{"compound": "ReO3-type O3W", "system": "+3% shear deformation between [110] and [001]", "method": "r²SCAN", "E(ε) − E(0) [meV/atom]": 2.864, "tangential stress [GPa]": 2.207}
{"compound": "Al2Ga3N4P", "space_group": "R3m, no. 160", "system": "[0001] axis strained by +2.4%, remaining dimensions unchanged", "method": "PET-OMAD-S (machine-learned potential)", "E(ε) − E(0) [meV/atom]": 7.065, "uniaxial stress σ (positive in tension) [GPa]": 7.400}
{"compound": "In2AlN2As", "space_group": "P3m1", "system": "-2% biaxial strain in the (0001) plane", "method": "r²SCAN", "remark": "doubtful", "E(ε) − E(0) [meV/atom]": 8.442}
{"compound": "Pd5In", "space_group": "Cmmm", "system": "+3.6% shear strain between [010] and [100]", "method": "PET-OMAD-S (machine-learned potential)", "E(ε) − E(0) [meV/atom]": 4.821, "tangential stress [GPa]": 2.847}
{"compound": "CoGe2Ni3", "space_group": "P4mm, no. 99", "system": "under biaxial strain of +1.6% in the (001) plane", "method": "PET-OMat-S (machine-learned potential)", "E(ε) − E(0) [meV/atom]": 4.833, "average in-plane normal stress (+ tensile, − compressive) [GPa]": 3.800}
{"compound": "PtZn8", "space_group": "I4/mmm, no. 139", "system": "under biaxial strain of +2% in the (001) plane", "method": "PBEsol", "remark": "doubtful", "E(ε) − E(0) [meV/atom]": 3.265}
{"compound": "Ga3AlSe3S", "space_group": "P3m1", "system": "+1.5% biaxial strain in the (0001) plane, other dimensions held", "method": "r2SCAN+D3(BJ)", "E(ε) − E(0) [meV/atom]": 4.133, "average in-plane normal stress (+ tensile, − compressive) [GPa]": 1.935}
{"compound": "Sc3FeGa3Ge2", "space_group": "P-62m", "system": "+2% biaxial strain in the (10-10) plane, other dimensions held", "method": "SevenNet-l3i5 (machine-learned potential)", "E(ε) − E(0) [meV/atom]": 9.174, "average in-plane normal stress (+ tensile, − compressive) [GPa]": 4.079}